According to r2SCAN meta-GGA, tetragonal MgGa6 (space group P4/mmm) has an average interband ε₂ between 800 and 2500 nm of 64.
According to r2SCAN meta-GGA, tetragonal Ca2Rh5Ga2Si (space group P4/mbm) has an average interband ε₂ between 800 and 2500 nm of 30.
According to r2SCAN+rVV10, tetragonal PrAs (space group P4/mmm) has an average interband ε₂ between 800 and 2500 nm of 22.
At the r2SCAN meta-GGA level, monoclinic Ba2Ru2P2N (space group C2/m) shows an average interband ε₂ between 800 and 2500 nm of 23.